triclinic C18H14O2Se2 [P-1], -1.5% biaxial strain in the (001) plane by r2SCAN+D4 => average volume per atom 10.6 Å³ per atom
rhombohedral YAl3N4 [R3m] by DD-r2SCANH => calculated smallest direct gap 4.402 eV
orthorhombic SnSTe [Aem2] by rev-vdW-DF2 => D(E) averaged from about 0.2 eV below to about 0.2 eV above E_F 0.393 states/eV per atom
rhombohedral Ba2PtNi3 [R-3m], -1% uniaxial strain along [0001] by PET-OMat-S (machine-learned potential) => strain energy per atom 0.526 meV per atom, uniaxial stress σ (positive in tension) -0.887 GPa
Zn3HgSe4 [Cm] by DFT-HSE06 => ΔH_f -0.71 eV/atom
half-Heusler NiMnSb [F-43m], +2.25% biaxial strain in the (001) plane, other dimensions held by WC => magnetic moment 1.33 Bohr magnetons per atom [experimental value: unstrained NiMnSb (C1b, F-43m): saturation moment per atom 1.3 μB]
monoclinic PtNb2Se6 [C2/m], at 1 GPa by r2SCAN+D3(BJ) => D(E) averaged from about 0.2 eV below to about 0.2 eV above E_F 0.174 states/eV per atom
triclinic ZrSnPt2Se8 [P1], -2% biaxial strain in the (001) plane by r2SCAN+rVV10 => a-axis length 6.965 Å, b-axis lattice constant 6.973 Å, cell length c 13.32 Å, crystallographic density D_x 7.329 g cm⁻³, average nearest-neighbor distance 2.549 Å, minimum distance from Zr to its nearest neighbors 2.597 Å